Calculated properties

ordered Ni2Ge0.5Si0.5 (P4mm), substitutional Pt on the Ni site (Pt_Ni) (12-fold site), 1 of 16 replaced by r2SCAN -> lattice constant a 3.489 Å, lattice constant c 5.920 Å, mean dopant-site bond length (CN = 12) 2.582 Å, relative change in volume per atom 2.878 %
Sb4 Te3 (R-3m), substitutional As on the Sb site (As_Sb) (6-fold site), 1 of 28 replaced by r2SCAN -> lattice constant a 4.309 Å, lattice constant c 43.34 Å, mean dopant-site bond length (CN = 6) 3.024 Å, relative change in volume per atom -0.498 %
ordered TaNiGe0.5Si0.5 (Pmc2_1) by r2SCAN -> lattice constant a 3.704 Å, cell length b 7.085 Å, lattice constant c 6.224 Å, density 11.79 g/cc, average nearest-neighbor distance 2.413 Å, minimum interatomic distance 2.268 Å
Ga3 Mg3 Tl2 (C2/m) by PBEsol -> lattice constant a 6.225 Å, cell length b 17.60 Å, lattice constant c 4.311 Å, density 6.769 g/cc, average nearest-neighbor distance 2.960 Å, average distance d_avg from Tl to the 12 nearest atoms 3.220 Å
Bi3 Sb1 Sn3 (P-1) by PBEsol -> lattice constant a 6.971 Å, cell length b 7.026 Å, lattice constant c 9.275 Å
Al4 Co1 Ni2 Pt1 (I4/mmm) by r2SCAN -> lattice constant a 5.863 Å, lattice constant c 5.831 Å
Ca3 Mg1 Pd8 (R3m), substitutional Cd on the Ca site (Cd_Ca) (next to 3 Ca, 1 Mg and 12 Pd), 1 of 12 replaced by r2SCAN -> lattice constant a 5.366 Å, lattice constant c 26.32 Å, mean dopant-site bond length (CN = 16) 3.150 Å, relative change in volume per atom -0.553 %
Ag1 Ga1 Hg2 S4 (I-42m), substitutional Cu on the Ag site (Cu_Ag), 1 of 4 replaced by r2SCAN -> lattice constant a 5.764 Å, lattice constant c 11.25 Å, mean dopant-site bond length (CN = 4) 2.370 Å, relative change in volume per atom -1.743 %
Co2 Hf3 Rh1 (P4/mmm), substitutional Fe on the Co site (Fe_Co), 1 of 8 replaced by PBEsol -> lattice constant a 3.140 Å, lattice constant c 9.546 Å, mean dopant-site bond length (CN = 8) 2.706 Å, relative change in volume per atom 0.058 %
Se5 Ta1 Te3 W3 (P3m1), substitutional Cl on the Se site (Cl_Se) (site 1 of 5), 1 of 15 replaced by r2SCAN+rVV10 -> lattice constant a 3.419 Å, lattice constant c 26.83 Å, mean dopant-site bond length (CN = 3) 2.565 Å, relative change in volume per atom -0.759 %
Ra1 S2 Sr1 (R-3m), substitutional Se on the S site (Se_S), 1 of 14 replaced by r2SCAN -> lattice constant a 4.477 Å, lattice constant c 22.11 Å, mean dopant-site bond length (CN = 6) 3.227 Å, relative change in volume per atom 0.790 %
Al1 As6 Ga3 In2 (P-4m2), substitutional Cd on the Ga site (Cd_Ga) (site 2 of 2), 1 of 6 replaced by r2SCAN -> lattice constant a 4.116 Å, lattice constant c 17.71 Å, mean dopant-site bond length (CN = 4) 2.611 Å, relative change in volume per atom 1.639 %